Calculated properties

At the transition-state theory on r²SCAN+rVV10 (no better than guessing on published processes) level, the initial uptake of HfCl4 after the inhibitor (dimethylamino)trimethylsilane (100 Pa; a layer with a one-molecule gap in each cell wherever it stays) on TiN(111) bearing a full monolayer of O on the next N sites, one third of them capped with H, vs. amorphous SiO2 at 4.1 OH/nm² (at 10 Pa precursor) (remark: this method missed its lab check on sticking probabilities; first steps on ideal surfaces, not a film's selectivity; one patch of a glass that a learned potential made; the slab has a lower form; this approach missed its lab check on selectivity; uptake on SiO2 may be too high; uptake on oxidised TiN is rough) shows a log₁₀(r(oxidised TiN)/r(SiO2)), T = 150 °C of 1.5 and a log₁₀(r(oxidised TiN)/r(SiO2)), T = 250 °C of 2.0.